When Sr6YAl(BO3)6 in R-3 is calculated with DFT (r2SCAN), the rms deviation of strontium atoms from their equilibrium positions along one axis at 0 K is 4.0 pm, the rms deviation of strontium atoms from their equilibrium positions along one axis at 300 K is 8.4 pm, the rms deviation of yttrium atoms from their equilibrium positions along one axis at 0 K is 3.7 pm and the rms deviation of yttrium atoms from their equilibrium positions along one axis at 300 K is 7.4 pm. When cristobalite-type boron phosphate is calculated with DFT (r2SCAN), the rms deviation of boron atoms from their equilibrium positions along one axis at 0 K is 5.0 pm, the rms deviation of boron atoms from their equilibrium positions along one axis at 300 K is 6.9 pm, the rms deviation of oxygen atoms from their equilibrium positions along one axis at 0 K is 5.3 pm, the rms deviation of oxygen atoms from their equilibrium positions along one axis at 300 K is 7.9 pm, the rms deviation of phosphorus atoms from their equilibrium positions along one axis at 0 K is 3.8 pm and the rms deviation of phosphorus atoms from their equilibrium positions along one axis at 300 K is 6.0 pm. When ordered Ge0.25Si0.75O2 in P3_221 is calculated with DFT (r2SCAN), the rms deviation of oxygen atoms from their equilibrium positions along one axis at 0 K is 6.0 pm, the rms deviation of oxygen atoms from their equilibrium positions along one axis at 300 K is 10.6 pm, the rms deviation of silicon atoms from their equilibrium positions along one axis at 0 K is 4.3 pm, the rms deviation of silicon atoms from their equilibrium positions along one axis at 300 K is 7.9 pm, the rms deviation of germanium atoms from their equilibrium positions along one axis at 0 K is 3.7 pm and the rms deviation of germanium atoms from their equilibrium positions along one axis at 300 K is 7.9 pm. We ran DFT (r2SCAN) on Mg3MoN4 in Pmn21 and found that its rms deviation of nitrogen atoms from their equilibrium positions along one axis at 0 K is 5.3 pm, its rms deviation of nitrogen atoms from their equilibrium positions along one axis at 300 K is 7.3 pm, its rms deviation of magnesium atoms from their equilibrium positions along one axis at 0 K is 5.1 pm, its rms deviation of magnesium atoms from their equilibrium positions along one axis at 300 K is 7.6 pm, its rms deviation of molybdenum atoms from their equilibrium positions along one axis at 0 K is 3.0 pm and its rms deviation of molybdenum atoms from their equilibrium positions along one axis at 300 K is 5.5 pm. We ran DFT (r2SCAN) on B4 zinc oxide and found that its rms deviation of oxygen atoms from their equilibrium positions along one axis at 0 K is 5.4 pm, its rms deviation of oxygen atoms from their equilibrium positions along one axis at 300 K is 8.7 pm, its rms deviation of zinc atoms from their equilibrium positions along one axis at 0 K is 4.3 pm and its rms deviation of zinc atoms from their equilibrium positions along one axis at 300 K is 9.0 pm. When Mg3Nb6O11 in P-3m1 is calculated with DFT (r2SCAN) (remark: By 300 K the gap moves by over half of itself, which is too much for a theory of second order), the rms deviation of oxygen atoms from their equilibrium positions along one axis at 0 K is 5.2 pm, the rms deviation of oxygen atoms from their equilibrium positions along one axis at 300 K is 6.9 pm, the rms deviation of magnesium atoms from their equilibrium positions along one axis at 0 K is 4.8 pm, the rms deviation of magnesium atoms from their equilibrium positions along one axis at 300 K is 6.8 pm, the rms deviation of niobium atoms from their equilibrium positions along one axis at 0 K is 3.0 pm and the rms deviation of niobium atoms from their equilibrium positions along one axis at 300 K is 5.2 pm. We ran DFT (r2SCAN) on SbSiTe3 in R-3 and found that its rms deviation of silicon atoms from their equilibrium positions along one axis at 0 K is 5.2 pm, its rms deviation of silicon atoms from their equilibrium positions along one axis at 300 K is 11.9 pm, its rms deviation of antimony atoms from their equilibrium positions along one axis at 0 K is 4.4 pm, its rms deviation of antimony atoms from their equilibrium positions along one axis at 300 K is 13.3 pm, its rms deviation of tellurium atoms from their equilibrium positions along one axis at 0 K is 4.3 pm and its rms deviation of tellurium atoms from their equilibrium positions along one axis at 300 K is 12.6 pm. When GaAl4Sb5 in Imm2 is calculated with DFT (r2SCAN), the rms deviation of aluminum atoms from their equilibrium positions along one axis at 0 K is 5.4 pm, the rms deviation of aluminum atoms from their equilibrium positions along one axis at 300 K is 10.6 pm, the rms deviation of gallium atoms from their equilibrium positions along one axis at 0 K is 4.5 pm, the rms deviation of gallium atoms from their equilibrium positions along one axis at 300 K is 10.7 pm, the rms deviation of antimony atoms from their equilibrium positions along one axis at 0 K is 3.9 pm and the rms deviation of antimony atoms from their equilibrium positions along one axis at 300 K is 9.9 pm. We ran DFT (r2SCAN) on La3AgSnSe7 in P6_3 and found that its rms deviation of selenium atoms from their equilibrium positions along one axis at 0 K is 4.4 pm, its rms deviation of selenium atoms from their equilibrium positions along one axis at 300 K is 9.8 pm, its rms deviation of silver atoms from their equilibrium positions along one axis at 0 K is 4.7 pm, its rms deviation of silver atoms from their equilibrium positions along one axis at 300 K is 13.2 pm, its rms deviation of tin atoms from their equilibrium positions along one axis at 0 K is 3.9 pm and its rms deviation of tin atoms from their equilibrium positions along one axis at 300 K is 9.9 pm. We ran DFT (r2SCAN) on zinc telluride (ZnTe) in F-43m and found that its rms deviation of zinc atoms from their equilibrium positions along one axis at 0 K is 5.0 pm, its rms deviation of zinc atoms from their equilibrium positions along one axis at 300 K is 12.8 pm, its rms deviation of tellurium atoms from their equilibrium positions along one axis at 0 K is 4.0 pm and its rms deviation of tellurium atoms from their equilibrium positions along one axis at 300 K is 11.0 pm. When InGeTe3 in P-31m is calculated with DFT (r2SCAN), the rms deviation of germanium atoms from their equilibrium positions along one axis at 0 K is 4.4 pm, the rms deviation of germanium atoms from their equilibrium positions along one axis at 300 K is 11.6 pm, the rms deviation of indium atoms from their equilibrium positions along one axis at 0 K is 4.6 pm, the rms deviation of indium atoms from their equilibrium positions along one axis at 300 K is 13.9 pm, the rms deviation of tellurium atoms from their equilibrium positions along one axis at 0 K is 4.2 pm and the rms deviation of tellurium atoms from their equilibrium positions along one axis at 300 K is 12.3 pm. When ordered ZnTe0.25Se0.75 in P-43m is calculated with DFT (r2SCAN), the rms deviation of zinc atoms from their equilibrium positions along one axis at 0 K is 4.9 pm, the rms deviation of zinc atoms from their equilibrium positions along one axis at 300 K is 11.5 pm, the rms deviation of selenium atoms from their equilibrium positions along one axis at 0 K is 4.2 pm, the rms deviation of selenium atoms from their equilibrium positions along one axis at 300 K is 9.8 pm, the rms deviation of tellurium atoms from their equilibrium positions along one axis at 0 K is 3.8 pm and the rms deviation of tellurium atoms from their equilibrium positions along one axis at 300 K is 9.7 pm. We ran DFT (r2SCAN) on BaCuScS3 in Cmcm and found that its rms deviation of barium atoms from their equilibrium positions along one axis at 0 K is 4.0 pm and its rms deviation of barium atoms from their equilibrium positions along one axis at 300 K is 10.0 pm. When magnesium metasilicate post-perovskite is calculated with DFT (r2SCAN), the rms deviation of oxygen atoms from their equilibrium positions along one axis at 0 K is 4.7 pm, the rms deviation of oxygen atoms from their equilibrium positions along one axis at 300 K is 5.8 pm, the rms deviation of magnesium atoms from their equilibrium positions along one axis at 0 K is 5.3 pm, the rms deviation of magnesium atoms from their equilibrium positions along one axis at 300 K is 8.0 pm, the rms deviation of silicon atoms from their equilibrium positions along one axis at 0 K is 3.8 pm and the rms deviation of silicon atoms from their equilibrium positions along one axis at 300 K is 5.1 pm. We ran DFT (r2SCAN) on rock-salt yttrium nitride in Fm-3m and found that its rms deviation of nitrogen atoms from their equilibrium positions along one axis at 0 K is 5.7 pm, its rms deviation of nitrogen atoms from their equilibrium positions along one axis at 300 K is 7.1 pm, its rms deviation of yttrium atoms from their equilibrium positions along one axis at 0 K is 3.4 pm and its rms deviation of yttrium atoms from their equilibrium positions along one axis at 300 K is 6.0 pm. When Cu3TaTe4 in P-43m is calculated with DFT (r2SCAN), the rms deviation of copper atoms from their equilibrium positions along one axis at 0 K is 4.9 pm, the rms deviation of copper atoms from their equilibrium positions along one axis at 300 K is 11.6 pm, the rms deviation of tellurium atoms from their equilibrium positions along one axis at 0 K is 3.8 pm, the rms deviation of tellurium atoms from their equilibrium positions along one axis at 300 K is 10.1 pm, the rms deviation of tantalum atoms from their equilibrium positions along one axis at 0 K is 3.1 pm and the rms deviation of tantalum atoms from their equilibrium positions along one axis at 300 K is 8.4 pm. When elpasolite Cs2NaScF6 in Fm-3m is calculated with DFT (r2SCAN) (remark: The zero-point shift is larger than 1.5 eV, far beyond any that we have tested, so it's doubtful), the rms deviation of cesium atoms from their equilibrium positions along one axis at 0 K is 4.3 pm and the rms deviation of cesium atoms from their equilibrium positions along one axis at 300 K is 11.3 pm. When Sr2ZnO3 in C2/c is calculated with DFT (r2SCAN), the rms deviation of oxygen atoms from their equilibrium positions along one axis at 0 K is 6.2 pm, the rms deviation of oxygen atoms from their equilibrium positions along one axis at 300 K is 9.9 pm, the rms deviation of zinc atoms from their equilibrium positions along one axis at 0 K is 4.0 pm, the rms deviation of zinc atoms from their equilibrium positions along one axis at 300 K is 7.8 pm, the rms deviation of strontium atoms from their equilibrium positions along one axis at 0 K is 4.0 pm and the rms deviation of strontium atoms from their equilibrium positions along one axis at 300 K is 8.7 pm. We ran DFT (r2SCAN) on orthorhombic ZnSiN2 in Pna21 and found that its rms deviation of nitrogen atoms from their equilibrium positions along one axis at 0 K is 4.7 pm, its rms deviation of nitrogen atoms from their equilibrium positions along one axis at 300 K is 5.9 pm, its rms deviation of silicon atoms from their equilibrium positions along one axis at 0 K is 3.8 pm, its rms deviation of silicon atoms from their equilibrium positions along one axis at 300 K is 5.1 pm, its rms deviation of zinc atoms from their equilibrium positions along one axis at 0 K is 3.9 pm and its rms deviation of zinc atoms from their equilibrium positions along one axis at 300 K is 6.6 pm. When PbSbO2I in Cmcm is calculated with DFT (r2SCAN), the rms deviation of lead atoms from their equilibrium positions along one axis at 0 K is 3.8 pm and the rms deviation of lead atoms from their equilibrium positions along one axis at 300 K is 11.5 pm. When Sr2ScSbO6 in P2_1/c is calculated with DFT (r2SCAN), the rms deviation of oxygen atoms from their equilibrium positions along one axis at 0 K is 5.9 pm, the rms deviation of oxygen atoms from their equilibrium positions along one axis at 300 K is 8.8 pm, the rms deviation of scandium atoms from their equilibrium positions along one axis at 0 K is 3.8 pm, the rms deviation of scandium atoms from their equilibrium positions along one axis at 300 K is 5.9 pm, the rms deviation of strontium atoms from their equilibrium positions along one axis at 0 K is 4.1 pm and the rms deviation of strontium atoms from their equilibrium positions along one axis at 300 K is 8.4 pm. We ran DFT (r2SCAN) on InGeS3 in P-31m and found that its rms deviation of sulfur atoms from their equilibrium positions along one axis at 0 K is 5.2 pm, its rms deviation of sulfur atoms from their equilibrium positions along one axis at 300 K is 10.6 pm, its rms deviation of germanium atoms from their equilibrium positions along one axis at 0 K is 4.1 pm, its rms deviation of germanium atoms from their equilibrium positions along one axis at 300 K is 9.7 pm, its rms deviation of indium atoms from their equilibrium positions along one axis at 0 K is 4.2 pm and its rms deviation of indium atoms from their equilibrium positions along one axis at 300 K is 11.5 pm. We ran DFT (r2SCAN) on BaYCuS3 in Cmcm and found that its rms deviation of barium atoms from their equilibrium positions along one axis at 0 K is 4.1 pm and its rms deviation of barium atoms from their equilibrium positions along one axis at 300 K is 10.9 pm. We ran DFT (r2SCAN) on beta-silver gallium oxide (remark: By 300 K the gap moves by over half of itself, which is too much for a theory of second order) and found that its rms deviation of oxygen atoms from their equilibrium positions along one axis at 0 K is 6.0 pm, its rms deviation of oxygen atoms from their equilibrium positions along one axis at 300 K is 11.7 pm, its rms deviation of gallium atoms from their equilibrium positions along one axis at 0 K is 4.0 pm, its rms deviation of gallium atoms from their equilibrium positions along one axis at 300 K is 9.7 pm, its rms deviation of silver atoms from their equilibrium positions along one axis at 0 K is 5.2 pm and its rms deviation of silver atoms from their equilibrium positions along one axis at 300 K is 15.2 pm. We ran DFT (r2SCAN) on double perovskite barium zinc tungstate and found that its rms deviation of oxygen atoms from their equilibrium positions along one axis at 0 K is 5.8 pm, its rms deviation of oxygen atoms from their equilibrium positions along one axis at 300 K is 8.6 pm, its rms deviation of zinc atoms from their equilibrium positions along one axis at 0 K is 4.2 pm, its rms deviation of zinc atoms from their equilibrium positions along one axis at 300 K is 7.8 pm, its rms deviation of barium atoms from their equilibrium positions along one axis at 0 K is 3.5 pm and its rms deviation of barium atoms from their equilibrium positions along one axis at 300 K is 7.7 pm. When chalcopyrite silver aluminum selenide in I-42d is calculated with DFT (r2SCAN), the rms deviation of aluminum atoms from their equilibrium positions along one axis at 0 K is 5.3 pm, the rms deviation of aluminum atoms from their equilibrium positions along one axis at 300 K is 10.9 pm, the rms deviation of selenium atoms from their equilibrium positions along one axis at 0 K is 4.5 pm, the rms deviation of selenium atoms from their equilibrium positions along one axis at 300 K is 12.0 pm, the rms deviation of silver atoms from their equilibrium positions along one axis at 0 K is 5.6 pm and the rms deviation of silver atoms from their equilibrium positions along one axis at 300 K is 17.9 pm. We ran DFT (r2SCAN) on barium zincate (BaZnO2) in P3_121 and found that its rms deviation of oxygen atoms from their equilibrium positions along one axis at 0 K is 6.4 pm, its rms deviation of oxygen atoms from their equilibrium positions along one axis at 300 K is 10.9 pm, its rms deviation of zinc atoms from their equilibrium positions along one axis at 0 K is 4.2 pm, its rms deviation of zinc atoms from their equilibrium positions along one axis at 300 K is 8.7 pm, its rms deviation of barium atoms from their equilibrium positions along one axis at 0 K is 3.9 pm and its rms deviation of barium atoms from their equilibrium positions along one axis at 300 K is 9.7 pm. When orthorhombic barium germanate is calculated with DFT (r2SCAN), the rms deviation of oxygen atoms from their equilibrium positions along one axis at 0 K is 6.5 pm, the rms deviation of oxygen atoms from their equilibrium positions along one axis at 300 K is 12.1 pm, the rms deviation of germanium atoms from their equilibrium positions along one axis at 0 K is 3.9 pm, the rms deviation of germanium atoms from their equilibrium positions along one axis at 300 K is 8.9 pm, the rms deviation of barium atoms from their equilibrium positions along one axis at 0 K is 4.0 pm and the rms deviation of barium atoms from their equilibrium positions along one axis at 300 K is 10.5 pm. We ran DFT (r2SCAN) on Cs2PdI2Cl4 in I4/mmm and found that its rms deviation of cesium atoms from their equilibrium positions along one axis at 0 K is 5.3 pm and its rms deviation of cesium atoms from their equilibrium positions along one axis at 300 K is 16.8 pm. We ran DFT (r2SCAN) on pyroxene-type BiGaO3 and found that its rms deviation of oxygen atoms from their equilibrium positions along one axis at 0 K is 6.1 pm, its rms deviation of oxygen atoms from their equilibrium positions along one axis at 300 K is 10.7 pm, its rms deviation of gallium atoms from their equilibrium positions along one axis at 0 K is 3.8 pm, its rms deviation of gallium atoms from their equilibrium positions along one axis at 300 K is 7.8 pm, its rms deviation of bismuth atoms from their equilibrium positions along one axis at 0 K is 3.2 pm and its rms deviation of bismuth atoms from their equilibrium positions along one axis at 300 K is 8.5 pm. We ran DFT (r2SCAN) on Cd4Te3S in Pmm2 and found that its rms deviation of sulfur atoms from their equilibrium positions along one axis at 0 K is 5.5 pm, its rms deviation of sulfur atoms from their equilibrium positions along one axis at 300 K is 13.0 pm, its rms deviation of cadmium atoms from their equilibrium positions along one axis at 0 K is 4.9 pm, its rms deviation of cadmium atoms from their equilibrium positions along one axis at 300 K is 15.7 pm, its rms deviation of tellurium atoms from their equilibrium positions along one axis at 0 K is 4.3 pm and its rms deviation of tellurium atoms from their equilibrium positions along one axis at 300 K is 13.7 pm. We ran DFT (r2SCAN) on half-Heusler TiRhBi and found that its rms deviation of titanium atoms from their equilibrium positions along one axis at 0 K is 4.3 pm, its rms deviation of titanium atoms from their equilibrium positions along one axis at 300 K is 7.6 pm, its rms deviation of rhodium atoms from their equilibrium positions along one axis at 0 K is 3.5 pm, its rms deviation of rhodium atoms from their equilibrium positions along one axis at 300 K is 7.6 pm, its rms deviation of bismuth atoms from their equilibrium positions along one axis at 0 K is 3.0 pm and its rms deviation of bismuth atoms from their equilibrium positions along one axis at 300 K is 7.4 pm.